DFT results

crystal	symmetry	case	method	remark	result
K₆MnTe₄	P6₃mc, hexagonal	alternating spin-up and spin-down (0001) planes	HSEsol	-	net magnetic moment μ 0.0 Bohr magnetons per atom
MgPbO2	P4mm	-	LDA	doubtful: it includes the strain energy of another functional's geometry	formation energy -1.9 eV atom⁻¹
NaHZnP₂O₇	P-1, triclinic	-	PBE+D3	doubtful: it includes the strain energy of another functional's geometry	formation energy -2.0 eV atom⁻¹
YCuNi₄	Cmmm, orthorhombic	-	MACE-MPA-0 (machine-learned potential)	-	isotropic shear modulus μ (Hill approximation) 67.87 GPa; Young's modulus (Voigt–Reuss–Hill average) 174.6 GPa; Poisson's ratio (Hill) 0.286; longitudinal sound speed in the polycrystalline material 5.420 km/s; transverse wave speed cT in a polycrystalline solid 2.968 km/s; Debye temperature ΘD from the average sound velocity 409.7 K
ZrVS4	P-6m2	-0.5% biaxial strain in the (0001) plane	PBE+D3(BJ)	-	average volume per atom 19 Å^3/atom
Ga₂YN₃	Immm, orthorhombic	-	GGA-PBE	-	average volume per atom 12 Å^3/atom
Hf3InN4	Pm-3m	-	SevenNet-l3i5 (machine-learned potential)	-	formation energy -1.2 eV atom⁻¹
Fe₂Co₂Pd₃Ni	P2/m, monoclinic	biaxial ε∥ = +1.6%, (001) plane	PW91	-	D(E) averaged from about 0.2 eV below to about 0.2 eV above EF 0.941 states/eV per atom; spin polarization around the Fermi energy -70.15 %; maximum local spin moment 3.088 Bohr magnetons; ΔE vs. the undeformed cell 7.593 meV atom⁻¹; direction-averaged in-plane stress σip (positive for tension) 5.392 GPa
Cu₂InAlTe₄	I-4, tetragonal	+2.4% strain along the [110] axis, no transverse cell relaxation	GGA-PBEsol	-	CBM effective mass 0.06 m_0
rubidium graphite	Fddd, orthorhombic	uniaxial [010] strain of +2.4%	PET-OMAD-S (machine-learned potential)	-	ΔE vs. the undeformed cell 13.29 meV atom⁻¹; σ_uniaxial (tensile > 0) 13.20 GPa
face-centered cubic platinum	-	-	revTPSS	-	D(E) averaged from about 0.2 eV below to about 0.2 eV above EF 1.755 states/eV per atom; Fermi-surface average of vF 4.356 10⁵ m/s
Cu₃CSe	Amm2, orthorhombic	uniaxial [010] strain of -1.6%	GGA-PBE	-	unit cell dimension a 3.996 Å; b-axis lattice constant 6.036 Å; lattice parameter c 5.396 Å; density 7.185 g cm⁻³; mean nearest-neighbor separation 2.118 Å; shortest Cu–neighbor distance in the first coordination shell 2.018 Å
FeNi₂O₃	P-3m1, trigonal	biaxial ε∥ = -0.8%, (10-10) plane	GGA-PBE	not the ground state	net magnetic moment μ 1.3 Bohr magnetons per atom
Ta₃NbCN₃	Cm, monoclinic	-	r²SCAN	-	average volume per atom 13 Å^3/atom
PtNiAlAs	Pmn21	+1.5% biaxial strain in the (001) plane, other dimensions held	GGA-PBE	-	mean nearest-neighbor separation 2.475 Å; shortest As–neighbor distance in the first coordination shell 2.440 Å; largest As–ligand distance in the first coordination shell 2.932 Å
SnGeSb₄Se₈	R-3m, rhombohedral	-	rVV10	-	density 5.632 g cm⁻³; mean nearest-neighbor separation 2.893 Å; unit cell dimension a 4.141 Å; lattice parameter c 78.03 Å; average distance from the Se site to its first coordination shell 2.956 Å